Calculated properties

PBEsol run on rutile cell of 16 TiO2 formula units in which 2 Sc and 1 W occupy Ti sites, lowest arrangement found, stress-free, space group Cm, the ideal rutile cell's axes a ≤ b, single domain at 0 K and fixed strain (remark: the same calculation in r2SCAN+rVV10 missed its lab check; the rutile cell can't hold a distortion that may lower it; functionals disagree on how polar it is; undoped rutile TiO2 comes out much too soft) finished: mean static permittivity = 222, static permittivity along a = 224, static permittivity along b = 224, static permittivity along c = 218